Calculated properties

We ran PET-OMat-S (machine-learned potential) on TiPdNi2Si8 in Cmmm and found that its formation enthalpy is -0.3 eV per atom.
We ran revTPSS on Mo4SSe5Te2 in Pm and found that its hole effective mass (harmonic mean over directions) is 1.113 m₀.
We ran PBEsol0 on 3C-SiC in F-43m and found that its computed lowest direct band-gap energy E_dir is 6.463 eV. In the lab, it shows a smallest direct gap of 6.0 eV (3C, 298 K).
When antiperovskite Ti3AlN (ε_[110] = +1%, uniaxial) is calculated with LDA, the atomic volume is 13 Å³ per atom.